Computed values

* rock-salt TiC (space group Fm-3m), +1.5% uniaxial strain along [110]: DFT (PBEsol) electronic density of states near the Fermi level (within about 0.2 eV) 0.151 states/eV per atom, avg. Fermi velocity vF 5.516 10⁵ m/s, strain energy 2.837 meV per atom, uniaxial stress σ (positive in tension) 6.361 GPa
* TaRh2Al intermetallic (space group #225): SCAN electronic density of states near the Fermi level (within about 0.2 eV) 0.987 states/eV per atom, avg. Fermi velocity vF 2.696 10⁵ m/s
* WMoIrRh (space group Pmmm): r2SCAN+SOC electronic density of states near the Fermi level (within about 0.2 eV) 0.466 states/eV per atom, avg. Fermi velocity vF 7.109 10⁵ m/s
* NaCl-type scandium monoselenide, under biaxial strain of +1.5% in the (110) plane, other dimensions fixed: WC+SOC electronic density of states near the Fermi level (within about 0.2 eV) 0.663 states/eV per atom, avg. Fermi velocity vF 6.115 10⁵ m/s
* V4Ge3Sn (space group #160): r2SCAN+SOC electronic density of states near the Fermi level (within about 0.2 eV) 0.830 states/eV per atom
* IrPt intermetallic (space group #166): vdW-DF3-opt1 electronic density of states near the Fermi level (within about 0.2 eV) 1.273 states/eV per atom, avg. Fermi velocity vF 4.554 10⁵ m/s
* ZnRuAs (zinc ruthenium arsenide) (space group #189): r2SCAN meta-GGA electronic density of states near the Fermi level (within about 0.2 eV) 0.363 states/eV per atom
* LaPdCuZn intermetallic (space group #160), -2.4% (11-20) biaxial strain: HSE06 hybrid DFT electronic density of states near the Fermi level (within about 0.2 eV) 0.454 states/eV per atom, avg. Fermi velocity vF 6.111 10⁵ m/s, average in-plane stress (σxx + σyy)/2 (tensile > 0) -3.170 GPa
* MgCoSb (space group F-43m): HISS electronic density of states near the Fermi level (within about 0.2 eV) 0.549 states/eV per atom, avg. Fermi velocity vF 7.384 10⁵ m/s
* Mo3Ag (space group Pm-3n): HSE06 hybrid DFT electronic density of states near the Fermi level (within about 0.2 eV) 0.675 states/eV per atom
* Ti3Co2Cu intermetallic (space group #123), -3% (001) biaxial strain: r2SCAN+SOC electronic density of states near the Fermi level (within about 0.2 eV) 0.783 states/eV per atom, largest atomic spin magnetic moment 1.328 Bohr magnetons, maximum absolute m_orb over all atomic sites 0.040 Bohr magnetons
* CoPt2 intermetallic (space group #71): DFT (PBEsol) electronic density of states near the Fermi level (within about 0.2 eV) 0.977 states/eV per atom, avg. Fermi velocity vF 3.797 10⁵ m/s, spin polarization near EF -36.89 %, largest atomic spin magnetic moment 1.950 Bohr magnetons